First-principles data

formula, system, method, remark, a_iso(¹¹B) [MHz], A_dip(¹¹B) (A∥ = A_iso + 2A_dip) [MHz], N↑ − N↓ in the atom's Voronoi cell [electrons]
cubic boron nitride, "boron-site manganese, charge 0, spin 2, about D2d symmetry, nucleus: B with 4 N at 1.54 to 1.58 Å, 2.6 Å from the atom with the most spin, mean of 8 alike", DD-PBE0 on HSE06 geometries, the ground state is unsure, 3.52, 1.37, 0.014